| Compound | Space group | Method | Remark | Mixing enthalpy with respect to P4/mbm KMnCl₃ and P4/mbm RbMnCl₃ [meV per atom] |
|---|---|---|---|---|
| RbKMn₂Cl₆ | Cmmm, no. 65 | HSE | doubtful: it includes the strain energy of another functional's geometry | 1.788 |